First-principles data

Calculations on trigonal ordered Hf₀.₅Ti₀.₅Br₃ (P3̄1m) (+4.5% biaxial strain in the (11-20) plane) with r2SCAN+D3(BJ) (remark: doubtful: the cells may be in different spin or electronic states, so their differences needn't come from the stated change) yield a largest spin moment on one atom of 1.438 μB and an energy relative to the unstrained cell of -10.58 meV/atom.

With HISS, we obtain for orthorhombic C₂H₄S₂ (Pna2₁) a computed smallest direct gap of 3.787 eV.

Calculations on tetragonal FePd₅Sb (P4/mmm) (-0.75% uniaxial strain along [110]) with PBEsol yield a net moment of 0.00 μB/atom.

Calculations on cubic MnFeRhGe (F4̄3m) with r2SCAN yield an elastic Debye temperature of 402.5 K.

With HSE06, we obtain for VO2 (C2/m) (on the lattice of MnO2) (remark: doubtful) a computed band gap of 0.46 eV. In the lab, unstrained VO2 (phase not stated) shows a band gap of 0.6 eV (insulating phase).

With r2SCAN-L, we obtain for IrNi (I41/amd) a density of states within about 0.2 eV of the Fermi level of 1.169 states/eV per atom and a mean Fermi velocity of 3.269 10⁵ m/s.

With optPBE-vdW, we obtain for orthorhombic Pd₂GaPb₃ (Fmm2) a volume of 23.0 Å³/atom.

With PET-MAD-S 1.6 (machine-learned potential), we obtain for monoclinic ScAg₅ (C2/m) an energy of formation of -0.12 eV/atom.

With PET-OMat-S (machine-learned potential), we obtain for orthorhombic In₂B₂As₃P (Fmm2) an energy of formation of 0.16 eV/atom.

Calculations on tetragonal Sc₄RuAg₃ (P4/mmm) with PET-OMat-S (machine-learned potential) yield a bulk modulus of 89 GPa.

With MACE-MPA-0 (machine-learned potential), we obtain for rhombohedral Ti₇In₄ (R3̄m) a lowest optical phonon at the zone centre (negative if imaginary) of -39.84 cm⁻¹.

Calculations on monoclinic Mn₃IrRhS₈ (Cm) (at 4 GPa) with rMS-RPBEl yield a net moment of 0.84 μB/atom.